Computed values

When a neutral Te vacancy in CrNi3Te4 (P-43m) (32-atom cell) is calculated with BLYP, the density of states within about 0.4 eV of the Fermi level is 0.782 states/eV per atom and the largest spin moment on one atom is 0.089 μB.
We ran HISS on neutral platinum on the gallium site (5-fold site) in Y2PtCu4Ga3 (P-4m2, no. 115) (30-atom host supercell) and found that its density of states within about 0.4 eV of the Fermi level is 0.390 states/eV per atom.
We ran DFT (PBEsol) on Ti3NbCo4Cu2 (Amm2, no. 38) and found that its density of states within about 0.4 eV of the Fermi level is 0.823 states/eV per atom, its shear modulus (Hill average) is 69.30 GPa, its Young's modulus (Hill average) is 184.7 GPa, its highest zone-centre vibration of the computed cell is 316.8 cm⁻¹, its Poisson's ratio (Hill average) is 0.333 and its longitudinal speed of sound in a polycrystal is 6.002 km/s.
We ran DFT (PBEsol) on a silicon dopant on a phosphorus site (next to 3 Al and 1 In) in InAl2P2Sb (P3m1, no. 156) (with 25% silicon) and found that its density of states within about 0.4 eV of the Fermi level is 0.176 states/eV per atom.
We ran r2SCAN+SOC on a bismuth dopant on a niobium site in Rb2NbCl6 (Fm-3m, no. 225) (1 out of 4) (remark: doubtful: the average over energy may be far from the value at the Fermi level itself, and can even change the other way) and found that its density of states within about 0.4 eV of the Fermi level is 0.605 states/eV per atom.
When a neutral Zn vacancy (8-fold site) in Rh2PdZn3 (P4/mmm) (24-atom cell) is calculated with DFT (PBEsol), the density of states within about 0.4 eV of the Fermi level is 0.692 states/eV per atom.
We ran N12 on neutral gallium on the platinum site (site 1 of 3) in Ca2Pt4Zn3Ga (P-4m2, no. 115) (30-atom host supercell) and found that its density of states within about 0.4 eV of the Fermi level is 0.386 states/eV per atom.
We ran HSE06 hybrid DFT on a neutral bismuth self-interstitial in Ca2BiAs (P4/mmm, no. 123) (32-atom host supercell) and found that its density of states within about 0.4 eV of the Fermi level is 0.387 states/eV per atom.
When a neutral tin vacancy defect (site 1 of 3) in Sn5TeSe5 (P-1, no. 2) (33-atom host supercell) is calculated with r2SCAN meta-GGA, the density of states within about 0.4 eV of the Fermi level is 0.413 states/eV per atom.
We ran optB88-vdW on a lead dopant on an indium site (site 3 of 3) in In3N2P (Cmc21, no. 36) (1 out of 12) and found that its density of states within about 0.4 eV of the Fermi level is 0.114 states/eV per atom.
When Y4Au3Al (Pmm2, no. 25) is calculated with r2SCAN meta-GGA, the density of states within about 0.4 eV of the Fermi level is 0.776 states/eV per atom.
We ran HSE06 hybrid DFT on a neutral vanadium vacancy defect in TaNb2VN4 (P-6m2, no. 187) (32-atom host supercell) and found that its density of states within about 0.4 eV of the Fermi level is 0.197 states/eV per atom, its spin polarisation near the Fermi level is 7.95 %, its net spin moment of the cell is 2.092 μB and its largest spin moment on one atom is 0.752 μB.
We ran OFR2 on neutral indium on the tellurium site in In2Te (P-3m1, no. 164) (54-atom host supercell) and found that its density of states within about 0.4 eV of the Fermi level is 0.304 states/eV per atom.
When a silver dopant on a tantalum site in TaCr2 (Fd-3m, no. 227) (1 out of 8) is calculated with r2SCAN+SOC, the density of states within about 0.4 eV of the Fermi level is 0.791 states/eV per atom.
We ran HSE06 hybrid DFT on a carbon dopant on a nitrogen site in Ti2InN (R3m, no. 160) (1 out of 7) (remark: doubtful: the average over energy may be far from the value at the Fermi level itself, and can even change the other way) and found that its density of states within about 0.4 eV of the Fermi level is 0.398 states/eV per atom.
We ran r2SCAN meta-GGA on a neutral arsenic self-interstitial in ZrPdAs (P31m, no. 157) (27-atom host supercell) and found that its density of states within about 0.4 eV of the Fermi level is 0.444 states/eV per atom.
When Ag substituting for Au in L10 AuCu (P4/mmm) (6.25% Ag) is calculated with r2SCAN meta-GGA, the density of states within about 0.4 eV of the Fermi level is 0.262 states/eV per atom.
We ran MS-PBEl on Hf3Ti3In2 (Pmm2) and found that its density of states within about 0.4 eV of the Fermi level is 0.948 states/eV per atom.
We ran optB88-vdW on a bismuth dopant on a tin site (site 1 of 3) in LaPtSn2 (P21/m, no. 11) (1 out of 16) and found that its density of states within about 0.4 eV of the Fermi level is 0.381 states/eV per atom.
We ran r2SCAN+rVV10 on Pd3As (P1, no. 1) and found that its density of states within about 0.4 eV of the Fermi level is 0.411 states/eV per atom.
When neutral germanium on the gallium site in PtGaGe (F-43m, no. 216) (24-atom host supercell) is calculated with r2SCAN+D3(BJ)-ATM+SOC, the density of states within about 0.4 eV of the Fermi level is 0.275 states/eV per atom.
We ran DFT-LDA on a tin dopant on an arsenic site in CuGeAsTe (R3m, no. 160) (1 out of 7) and found that its density of states within about 0.4 eV of the Fermi level is 0.275 states/eV per atom.
When a lanthanum dopant on an yttrium site in Y3Sc2Sb3 (P63/mcm, no. 193) (with 16.7% lanthanum) is calculated with r2SCAN+SOC, the density of states within about 0.4 eV of the Fermi level is 0.802 states/eV per atom.
We ran DFT-LDA on Ta10W (C2/m, no. 12) and found that its density of states within about 0.4 eV of the Fermi level is 1.248 states/eV per atom.